hybrid DFT (HSE06) predicts that zinc-blende GaN [F-43m] (+3% uniaxial strain along [111]) has a calculated smallest direct gap of 2.746 eV. In experiments on unstrained GaN (sphalerite, F-43m), the band gap is 3.27 eV.

AM05 gives BSi2P [I-42d, No. 122] (8 GPa) (remark: without LO-TO splitting) a highest phonon wavenumber at q = 0 (without LO–TO splitting) of 824 1/cm.

DFT (PBEsol) predicts that CsMg2GaSe4 [I-42m, No. 121] (remark: doubtful) has a relative permittivity εr (electronic contribution, averaged over directions) of 5.778 and an orientationally averaged refractive index in the long-wavelength limit of 2.404.

DFT (LDA) predicts that AuZnIn2 [P63/mmc, No. 194] (remark: doubtful: it includes the strain energy of another functional's geometry) has an E_f of 0.0 eV per atom.

BEEF-vdW gives Zr2ZnIn [I4/mmm] an E_f of -0.3 eV per atom.

evGW0@r2SCAN predicts that β-Ga2O3 [C2/m] (+2% uniaxial strain along [010]) has a calculated smallest direct gap of 4.615 eV. In the lab, unstrained Ga2O3 (β, C2/m) shows a smallest direct gap of 4.9 eV (ARPES).

vdW-DF3-opt2 gives Ta2WSnS8 [P3m1] an E_f of -0.9 eV per atom.

PET-OMat-S (machine-learned potential) predicts that CsLi2AsBr6 [R-3, No. 148] has a lowest optical phonon frequency at Γ (imaginary shown as negative) of 28.94 1/cm.